DFT results

Compound; Space group; Case; Functional; Remark; Result
zinc-blende beryllium telluride; -; [110] axis strained uniaxially by -2.25%; PET-OMat-S (machine-learned potential); -; "strain energy E_s 3.986 meV atom⁻¹; uniaxial normal stress (compression negative) -2.473 GPa"
V2Ti; Fd-3m; -; GGA-PBEsol; -; volume per atom 14.4 Å³/atom
ThCa2Te4; Cmmm; -; GGA-PBEsol; -; volume per atom 35.4 Å³/atom
Y2Ba3S6; I4/mmm; -; GGA-PBEsol; without LO-TO splitting; ω_max(Γ) 372 cm⁻¹
BiZn3Ca3P2H3; R3; -; r2SCAN+SOC; -; volume per atom 17.5 Å³/atom
CaKAs; P4/nmm; -; PET-MAD-S 1.6 (machine-learned potential); -; K_0 24 GPa
ZnPt3V2; P4/mmm; [001] axis strained uniaxially by -1.5%; GGA-PBEsol; without LO-TO splitting; ω_max(Γ) 313 cm⁻¹
Ca4SeTe3; Cmmm; -3% uniaxial strain along [010]; GGA-PBEsol; doubtful; "mean high-frequency relative permittivity 6.767; zero-frequency electronic refractive index (directional average) 2.601"
BiCa2Br; R-3m; -; HSE; -; computed direct band gap 1.154 eV
SrAuSb; P-6m2; +0.8% uniaxial strain along [11-20]; r²SCAN; -; "DOS within ~0.2 eV of E_F 0.128 states/eV per atom; strain energy E_s 0.546 meV atom⁻¹; uniaxial normal stress (compression negative) 0.804 GPa"
PbZrO3; R-3c; on the lattice of BaZrO3; GW (G0W0 from HSE06); -; computed direct band gap 3.774 eV
Nb4SiC2Sb; P-6m2; -; SevenNet-l3i5 (machine-learned potential); -; lowest zone-center optical phonon frequency (negative if imaginary) 72.12 cm⁻¹